Calculated properties

When the (110) surface of ZnTe (F-43m) (8.7 Å film) is calculated with RPBE+D3(BJ), the CBM depth below vacuum is 3.3 eV. In experiments on ZnTe (cubic, F-43m), the electron affinity is 3.53 eV (298 K). When a (11-20)-oriented surface of TaTiSi₂ (#166) (7.1 Å film) is calculated with PBE (remark: doubtful: it includes the strain energy of another functional's geometry), the E_surf is 1.8 J/m^2.